Simulation summary

Calculations on the (10-10) rhombohedral Ca4Pt3Ag surface (#166) (t_film = 5.7 Å) with HSE (remark: doubtful: the cells may differ in a second way, such as a distortion that only some of them made, so their differences needn't come from the stated change) yield a work function of 2.84 eV. With rev-vdW-DF2, we obtain for a freestanding sheet of orthorhombic VS2 (#64) (4-layer) a work function of 6.20 eV.